Computed values

| compound | symmetry | theory | inverse range of the screening [Å⁻¹] |
|---|---|---|---|
| GaSiAs | Imm2, orthorhombic | a fit to the RPA's screening (on r2SCAN's bands) | 1.21 |